Hf3SSe5 in R3, sheet, 1 layer; LDA (remark: doubtful: it includes the strain energy of another functional's geometry); E_f -1.33 eV atom⁻¹